DFT results

[PET-OMat-S (machine-learned potential)] Ge2 Nb1 Ti1 (Pmm2, orthorhombic) (remark: doubtful: it relaxed to a cell whose proportions differ from the given one's by over 8%): volume = 16.7 Å³ per atom